Calculated properties

Calculations on NbICl3 in Immm with r2SCAN+rVV10 yield a phonon thermal conductivity κph in the direction where it is highest, from the Boltzmann equation with r2SCAN at 300 K of 3.64 W/m·K.
Calculations on CsCa(CO3)F in P-62m with r2SCAN yield a phonon thermal conductivity κph in the direction where it is highest, from the Boltzmann equation with r2SCAN at 300 K of 2.18 W/m·K.
Calculations on LuAuS2 in P63/mmc with r2SCAN yield a phonon thermal conductivity κph in the direction where it is highest, from the Boltzmann equation with r2SCAN at 300 K of 8.65 W/m·K and a r2SCAN gain in phonon thermal conductivity at 300 K with all elements monoisotopic of 0.49 %.
With r2SCAN, we obtain for In2AlP3 in Imm2 (temperature: 300) a phonon thermal conductivity κph in the direction where it is highest, from the Boltzmann equation with r2SCAN at 300 K of 39.91 W/m·K, an isotopically pure average lattice thermal conductivity at 300 K (r2SCAN, BTE) of 33.49 W/m·K, a four-phonon scattering fraction for heat-carrying modes at 300 K from the Boltzmann transport equation with r2SCAN of 10.9 %, a Λ50 at 300 K (phonon BTE, r2SCAN) of 528.9 nm, a r2SCAN-BTE κl ∥ a at 300 K of 30.41 W/m·K and a BTE-calculated b-direction phonon thermal conductivity κph at 300 K in r2SCAN of 39.91 W/m·K.